First-principles data

an extra Bi atom in amorphous Ru50Ta50, relaxed from the largest voids, mean over sites
functional: r²SCAN
remark: not checked against measurements; a learned potential made the glass; some hops don't start from their lowest state
E_sol at the TS of the minimum-barrier hop (vs. bulk Bi): 3.43 eV